First-principles data

* Ni2PtW (#119): MACE-MPA-0 (machine-learned potential) bulk elastic modulus 274 GPa